According to r2SCAN+rVV10 shifted to the HSE06 gap, Cl4Ga (C2/m, No. 12) has a refractive index extrapolated to infinite wavelength of 1.72, an electronic dielectric constant of 2.95, a 589 nm refractive index of 1.74, a long-wavelength refractive-index anisotropy of 0.211, an optical birefringence at 589 nm of 0.233 and a ν_d of 37.

At the r2SCAN shifted to the HSE06 gap + SOC level, BiRhTe (P213) shows a refractive index extrapolated to infinite wavelength of 5.65, an electronic dielectric constant of 31.9, a 589 nm refractive index of 4.23, an absorption threshold for vertical transitions at α = 1 μm⁻¹ of 0.55 eV, a calculated absorption threshold measured from the band-gap energy of 0.26 eV and an absorption threshold for vertical transitions at α = 10 μm⁻¹ of 0.87 eV.

According to r2SCAN shifted to the HSE06 gap, CaAlNbO5 (C2/c) has a refractive index extrapolated to infinite wavelength of 1.95, an electronic dielectric constant of 3.80, a 589 nm refractive index of 1.99, a long-wavelength refractive-index anisotropy of 0.037, an optical birefringence at 589 nm of 0.049 and a ν_d of 29.

According to r2SCAN shifted to the HSE06 gap + SOC, NO2PaSr (I4/mcm, No. 140) has a refractive index extrapolated to infinite wavelength of 2.15, an electronic dielectric constant of 4.61, a 589 nm refractive index of 2.20, a long-wavelength refractive-index anisotropy of 0.296, an optical birefringence at 589 nm of 0.328 and a ν_d of 29.

According to r2SCAN+rVV10 shifted to the HSE06 gap, C12H13BF2O4 (P-1, No. 2) has a refractive index extrapolated to infinite wavelength of 1.76, an electronic dielectric constant of 3.11, a 589 nm refractive index of 1.86, a long-wavelength refractive-index anisotropy of 0.559, an optical birefringence at 589 nm of 0.742 and an absorption threshold for vertical transitions at α = 1 μm⁻¹ of 3.52 eV.

According to r2SCAN shifted to the HSE06 gap, MgO6V2 (Amm2, No. 38) has a refractive index extrapolated to infinite wavelength of 1.92, an electronic dielectric constant of 3.67, a 589 nm refractive index of 1.98, a long-wavelength refractive-index anisotropy of 0.166, an optical birefringence at 589 nm of 0.189 and a ν_d of 20.

According to r2SCAN shifted to the HSE06 gap, BaO8SiV2 (C2/m, No. 12) has a refractive index extrapolated to infinite wavelength of 1.94, an electronic dielectric constant of 3.77, a 589 nm refractive index of 1.99, a long-wavelength refractive-index anisotropy of 0.065, an optical birefringence at 589 nm of 0.068 and a ν_d of 26.

According to r2SCAN shifted to the HSE06 gap, AgCrSe2 (R-3m) has a refractive index extrapolated to infinite wavelength of 2.97, an electronic dielectric constant of 8.84, a 589 nm refractive index of 3.55, a long-wavelength refractive-index anisotropy of 0.079, an optical birefringence at 589 nm of 0.133 and an absorption threshold for vertical transitions at α = 1 μm⁻¹ of 1.87 eV.

According to r2SCAN+rVV10 shifted to the HSE06 gap, C13H13ClN2O3 (P21, No. 4) has a refractive index extrapolated to infinite wavelength of 1.77, an electronic dielectric constant of 3.13, a 589 nm refractive index of 1.82, a long-wavelength refractive-index anisotropy of 0.242, an optical birefringence at 589 nm of 0.282 and a ν_d of 18.

At the r2SCAN+U shifted to the HSE06 gap level, F6FeLi3 (Pna21, No. 33) shows a refractive index extrapolated to infinite wavelength of 1.47, an electronic dielectric constant of 2.15, a 589 nm refractive index of 1.48, a long-wavelength refractive-index anisotropy of 0.023, an optical birefringence at 589 nm of 0.025 and a ν_d of 56.

According to r2SCAN shifted to the HSE06 gap, C2InLiO6 (R-3, No. 148) has a refractive index extrapolated to infinite wavelength of 1.72, an electronic dielectric constant of 2.95, a 589 nm refractive index of 1.74, a long-wavelength refractive-index anisotropy of 0.210, an optical birefringence at 589 nm of 0.221 and a ν_d of 55.

According to r2SCAN+rVV10 shifted to the HSE06 gap, Sb2OSe2 (C2/m) has a refractive index extrapolated to infinite wavelength of 3.26, an electronic dielectric constant of 10.6, a 589 nm refractive index of 3.88, a long-wavelength refractive-index anisotropy of 0.351, an optical birefringence at 589 nm of 0.573 and an absorption threshold for vertical transitions at α = 1 μm⁻¹ of 1.54 eV.

According to r2SCAN shifted to the HSE06 gap, Cu2O4Zn (Pbcm, No. 57) has a refractive index extrapolated to infinite wavelength of 2.96, an electronic dielectric constant of 8.76, a 589 nm refractive index of 3.77, a long-wavelength refractive-index anisotropy of 0.608, an optical birefringence at 589 nm of 0.862 and an absorption threshold for vertical transitions at α = 1 μm⁻¹ of 2.07 eV.

At the r2SCAN+rVV10 shifted to the HSE06 gap level, MoS4Se2W2 (P3m1, No. 156) shows a refractive index extrapolated to infinite wavelength of 3.39, an electronic dielectric constant of 11.5, a 589 nm refractive index of 4.18, a long-wavelength refractive-index anisotropy of 0.756, an optical birefringence at 589 nm of 1.516 and an absorption threshold for vertical transitions at α = 1 μm⁻¹ of 1.92 eV.

At the r2SCAN+rVV10 shifted to the HSE06 gap level, Cs4ErLa3S8 (R-3m, No. 166) shows a refractive index extrapolated to infinite wavelength of 2.15, an electronic dielectric constant of 4.63, a 589 nm refractive index of 2.25, a long-wavelength refractive-index anisotropy of 0.072, an optical birefringence at 589 nm of 0.090 and a ν_d of 14.

According to r2SCAN shifted to the HSE06 gap, CaCrO4·H2O (Pbca, No. 61) has a refractive index extrapolated to infinite wavelength of 1.94, an electronic dielectric constant of 3.76, a 589 nm refractive index of 2.01, a long-wavelength refractive-index anisotropy of 0.063, an optical birefringence at 589 nm of 0.068 and a ν_d of 19.